Calculated properties

crystal & symmetry & system & theory & remark & result \\
\hline
Hg3STe2 & P3m1 & V substituting for Hg (next to 4 Te), 1 in 12 & r2SCAN0 & doubtful: the moment doesn't fit the electron count, so bands are partly filled on this k-mesh & calculated gap between filled and empty levels 0.000 eV; net spin moment of the cell 2.5 μB; largest spin moment on one atom 2.451 μB \\
Si$_{6}$Ge$_{5}$Sn & #1 & - & GFN1-xTB (tight binding) & - & calculated gap between filled and empty levels 0.148 eV \\
stannite Cu2CdSnS4 & I-42m & neutral H interstitial, 32-atom cell & r2SCAN+rVV10 & - & calculated gap between filled and empty levels 0.000 eV \\
MoWSeTe$_{3}$ & #156 & As atom occupying a Te lattice site (site 2 of 3), 16.7% As substitution & LDA & - & calculated gap between filled and empty levels 0.000 eV \\
Li2Se & Immm & neutral Se vacancy, under +0.5% of biaxial strain in the (110) plane, 24-atom cell & HSE06@PBE & - & calculated gap between filled and empty levels 1.508 eV \\
Al$_{2}$NP & #8 & ε$_{biaxial}$ = -2.25%, strain plane (10$\bar{1}$0) in the ordered-cell basis & r²SCAN & - & calculated gap between filled and empty levels 0.000 eV \\
Ni$_{3}$Zr$_{3}$Sb$_{4}$ & #220 & Sn atom occupying a Sb lattice site, 12.5% Sn substitution & PBEsol & - & calculated gap between filled and empty levels 0.000 eV \\
In2GaAlAs4 & R3m & neutral Al-on-As antisite (next to 1 Ga and 3 In), 32-atom cell & BLYP & - & calculated gap between filled and empty levels 0.000 eV \\